Simulation summary

compound; system; theory; remark; result
the reaction NiCl2* → NiCl* + Cl* on Ni-terminated δ-Ni2Si(100) (axes b < a < c) precovered with 5.7 I per nm²; 1.05 nm² cell; harmonic transition-state theory on r2SCAN+rVV10//rev-vdW-DF2; "the same calculation in rev-vdW-DF2 missed its lab check on clean surfaces' barriers; the barrier may be too low, as DFT didn't follow the whole path"; "log10 of the backward rate constant in s⁻¹ (300 °C, per site at unit coverages) 1.3; log10 of the reaction probability per collision from the gas (300 °C, if the layer doesn't block it) 0.0"
Br-modified Mo(110) (3.6 Br nm⁻² added to the bare surface); recoil ejection of Br from the surface, Br recoil perpendicular to and away from the surface, outermost site, 3 Br–Mo surface bonds, cell area 0.84 nm², 0 K; r2SCAN molecular dynamics; not checked against measurements; "outward kinetic energy left to the Br once it has escaped (estimated after a recoil of 4.458 eV) 0.17 eV; outward kinetic energy left to the Br once it has escaped (estimated after a recoil of 6.124 eV) 1.86 eV"
monoclinic β-Ga2O3 (C2/m) with 5.56% of the O atoms replaced by Se (3.2×10²¹ cm⁻³); periodic neutral dopants, site beside 3 Ga (1 of them tetrahedral), r2SCAN lattice of the undoped material, SOC not included; r²SCAN; not checked against measurements; number of free carriers per dopant in the host's bands 0.00
dissociation of adsorbed CH3 into adsorbed CH2 and H on the Al/Ru-terminated RuAl(110) surface; -; harmonic transition-state theory on rev-vdW-DF2; this method missed its lab check on barriers; "log10 of the forward rate constant in s⁻¹ (200 °C) 10.8; log10 of the forward rate constant in s⁻¹ (300 °C) 11.2; log10 of the forward rate constant in s⁻¹ (400 °C) 11.5; log10 of the backward rate constant in s⁻¹ (300 °C, per site at unit coverages) 8.0"